| Crystal | System | Functional | Remark | Result |
|---|---|---|---|---|
| amorphous HfO$_2$ surface with an OH density of 6.7 nm⁻² | reaction [C5H7O2]* + HfCpCl3 → Cl* + [C5H7O2]Hf(C5H5)Cl2* (HfCpCl3 = trichloro(cyclopentadienyl)hafnium) at a full inhibitor layer of acetylacetone (enol) (bound by Hacac + OH* → C5H7O2* + H2O; 3.3 per nm²), less one molecule per cell,, lateral cell area 1.19 nm², under 10 Pa of gas | transition-state theory on r²SCAN+rVV10 | not checked against measurements; a higher saddle may lie on the way; an unconfirmed saddle; in the adsorbed product the ligand only bridges to the surface; one patch of a glass that a learned potential made; the product can fall back, so it assumes a further step that takes 1 s; with estimated vibrations | log10 of the net rate per site in s⁻¹ at 150 °C, for this reaction in the absence of competing ones -8.9; log10 of the net rate per site in s⁻¹ at 250 °C, for this reaction in the absence of competing ones -10.0; log10 of the net rate per site in s⁻¹ at 350 °C, for this reaction in the absence of competing ones -10.8 |
| bare TiN(100) surface | reaction [C4H10O3P]* + Mo(CO)6 → [C4H10O3P]Mo(CO)5* + CO at a full inhibitor layer of butylphosphonic acid (bound by BuPO3H2 → PC4H10O3* + ½ H2; 5.6 per nm²), lateral cell area 1.78 nm², under 10 Pa of gas | transition-state theory on rev-vdW-DF2//r²SCAN+rVV10 | not checked against measurements; from a constrained structure, not a true saddle; the final products' energy is unknown; with estimated vibrations | log10 of the net rate per site in s⁻¹ at 150 °C, for this reaction in the absence of competing ones -90.3; log10 of the net rate per site in s⁻¹ at 250 °C, for this reaction in the absence of competing ones -73.4; log10 of the net rate per site in s⁻¹ at 350 °C, for this reaction in the absence of competing ones -61.9 |
| bare Ru(0001) slab | reaction Si(OH)(OtBu)3 → C12H27O4Si* + H* (by O-H scission; Si(OH)(OtBu)3 = tris(tert-butoxy)(hydroxy)silane) at a full inhibitor layer of (dimethylamino)trimethylsilane (bound by SiMe3(NMe2) → SiC5H14N* + ½ H2; 1.9 per nm²), less one molecule per cell,, surface cell area 1.57 nm² | rev-vdW-DF2//r²SCAN+rVV10 | not checked against measurements; an unconfirmed saddle | saddle-point energy relative to the isolated reactants -0.53 eV; reaction barrier from the adsorbed state 0.36 eV; transition-state energy difference between the inhibited and uninhibited surfaces (inhibited − uninhibited, each at its best site) 0.34 eV |
| amorphous SiO2 with 4.1 OH per nm² | SiH2I2 adsorbed on a full inhibitor layer of (dimethylamino)trimethylsilane (bound by SiMe3(NMe2) + H* → SiC3H9* + C2H7N; 2.8 per nm²), 1.45 nm² cell | transition-state theory on HSE06-D3(BJ)//r²SCAN+rVV10 | not checked against measurements; one patch of a glass that a learned potential made; the slab has a lower form; with estimated vibrations | log10 of the first-order rate constant for molecular desorption in s⁻¹ at 250 °C 12.4 |
| bare W(110) slab | reaction [C6H6N]* + TaCl5 → Cl* + [C6H6N]TaCl4* at a full inhibitor layer of aniline (bound by aniline → C6H6N* + ½ H2; 2.7 per nm²), surface cell area 1.48 nm² | rev-vdW-DF2//r²SCAN+rVV10 | not checked against measurements; an unconfirmed saddle | saddle-point energy relative to the isolated reactants -0.86 eV; reaction barrier from the adsorbed state 0.19 eV |
| bare Cu(111) slab | reaction AlEt3 → C6H14Al* + H* (by C-H scission; AlEt3 = triethylaluminium) at a full inhibitor layer of aniline (bound by aniline → C6H6N* + ½ H2; 5.4 per nm²), less one molecule per cell,, lateral cell area 1.48 nm², under 10 Pa of gas | transition-state theory on r²SCAN+rVV10 | not checked against measurements; with estimated vibrations | E$_a$(from adsorbed state, 250 °C) in the Arrhenius rate law 0.95 eV; log10 of the attempt frequency for reaction from the adsorbed state in s⁻¹ at 250 °C 12.5; log10(k/s⁻¹) from the adsorbed state at 250 °C 3.4; common logarithm of the rate coefficient for the reverse process (per second) at 250 °C 10.1; log10 of the reaction probability at 250 °C -8.3 |